DFT results

According to DFT-HSE06, K3In2Br5 in I4/mmm (+2.25% shear strain between [110] and [001]) has a lowest optical phonon at the zone centre (negative if imaginary) of 16.14 cm⁻¹.

At the r²SCAN+rVV10 level, potassium palladium sulfide (K₂PdS₃) in C2/m (remark: doubtful) shows a hole mass (harmonic mean over directions) of 1.344 m_e.